First-principles data

Task: estimate the r²SCAN result for YRhWO6 (P212121).
Answer: formation energy from the elements -2.4 eV per atom

Q: What does r²SCAN give for Mg3Co3In4 (Im-3m)?
A: The formation energy from the elements is 0.1 eV per atom.

Task: estimate the r²SCAN result for CsRe4O12 (Im-3m, cubic).
Answer: formation energy from the elements -1.7 eV per atom

Q: What does r²SCAN give for Nb2VCrAs4 (P2/m, monoclinic)?
A: The formation energy from the elements is -0.6 eV per atom.

Task: estimate the r2SCAN+rVV10 result for IrTe3 (P-31m, trigonal).
Answer: formation energy from the elements -0.2 eV per atom

Task: estimate the r2SCAN+rVV10 result for Mn3RuGaSb5 (P21/c, monoclinic).
Answer: formation energy from the elements -0.2 eV per atom

Task: estimate the r2SCAN+rVV10 result for Bi2O2(SO3) (Pnma).
Answer: formation energy from the elements -1.4 eV per atom

Q: What does r2SCAN+U give for BaNi2Cl6 (P-1)?
A: The formation energy from the elements is -1.6 eV per atom.

Q: What does r2SCAN+rVV10 give for Cu4OI2 (P222, orthorhombic)?
A: The formation energy from the elements is -0.2 eV per atom.

Q: What does r2SCAN+rVV10 give for PtZrIrS5 (P-1, triclinic)?
A: The formation energy from the elements is -0.9 eV per atom.

Task: estimate the r2SCAN+rVV10 result for VTeF (Cmc21).
Answer: formation energy from the elements -1.6 eV per atom

Task: estimate the r²SCAN result for TbMo2Fe10 (Immm, orthorhombic).
Answer: formation energy from the elements 0.1 eV per atom

Task: estimate the r²SCAN result for MgSc3GeN5 (Cm).
Answer: formation energy from the elements -1.4 eV per atom

Task: estimate the r2SCAN+rVV10 result for Nb3SbS6 (R-3m).
Answer: formation energy from the elements -1.0 eV per atom

Task: estimate the r²SCAN result for NbMn3Al9 (P63/mmc, hexagonal).
Answer: formation energy from the elements -0.1 eV per atom

Task: estimate the HSE06 result for NaBaTaReO6 (F-43m, cubic).
Answer: formation energy from the elements -2.4 eV per atom

Task: estimate the r2SCAN+rVV10 result for Al2SnAs2 (P3m1, trigonal).
Answer: formation energy from the elements -0.4 eV per atom

Q: What does r²SCAN give for W12Mo13N36 (P3, trigonal) (no spin)?
A: The formation energy from the elements is -0.5 eV per atom.

Q: What does r²SCAN give for InZr3N5 (P-1, triclinic)?
A: The formation energy from the elements is -1.4 eV per atom.

Q: What does r2SCAN+rVV10 give for PtIn2Se5 (I-4m2, tetragonal)?
A: The formation energy from the elements is -0.6 eV per atom.

Q: What does r²SCAN give for Mo4C (P21/c)?
A: The formation energy from the elements is 0.1 eV per atom.

Task: estimate the r²SCAN result for Os2Si (C2/m, monoclinic).
Answer: formation energy from the elements 0.0 eV per atom

Task: estimate the r²SCAN result for Ge3WN4 (Pmc21, orthorhombic).
Answer: formation energy from the elements -0.2 eV per atom

Task: estimate the r²SCAN result for K7Ti7SbTe13 (P1).
Answer: formation energy from the elements -1.0 eV per atom